HfNbMo2 in P4/mmm by PBEsol → computed bandgap 0.00 eV